DFT results

YBr3 [C2/m] by r2SCAN+D4 => net magnetization 0.00 Bohr magnetons per atom
CdThBr6 [R3] by r2SCAN+D4 => net magnetization 0.00 Bohr magnetons per atom
CuPuO2(OH)4·2H2O [P1] by r2SCAN+rVV10 => net magnetization 0.00 Bohr magnetons per atom
LaScIrO6 [C2/m] by DFT (r2SCAN) => net magnetization 0.00 Bohr magnetons per atom
Cs2BiInBr6 [P21/c] by HSEsol => net magnetization 0.00 Bohr magnetons per atom
Na2CaCdSb2 [Pmc21] by r2SCAN+rVV10 => net magnetization 0.00 Bohr magnetons per atom
La2MgSn2 [P4/mbm] by DFT (r2SCAN) => net magnetization 0.00 Bohr magnetons per atom
BSF [Cm] by rev-vdW-DF2 => net magnetization 0.00 Bohr magnetons per atom
beta-MgPd3 [Pm-3m] by DFT (r2SCAN) => net magnetization 0.00 Bohr magnetons per atom
Na10Hg2S7 [C2] by DFT (r2SCAN) => net magnetization 0.00 Bohr magnetons per atom
orthorhombic Bi2SiO5 [Cmc2_1] by r2SCAN+rVV10 => net magnetization 0.00 Bohr magnetons per atom
Hf7Ti5Sb4As2 [P-4m2] by DFT (r2SCAN) => net magnetization 0.00 Bohr magnetons per atom
Ba2PdMoO6 [Fm-3m] by r2SCAN+U => net magnetization 0.00 Bohr magnetons per atom
Li3Mg3Cu2 [I-4m2] by DFT (r2SCAN) => net magnetization 0.00 Bohr magnetons per atom
Ti2NiCu [P2_1/m] by DFT (PBE) => net magnetization 0.00 Bohr magnetons per atom
CdSiO3 [C2/c] by DFT (r2SCAN) => net magnetization 0.00 Bohr magnetons per atom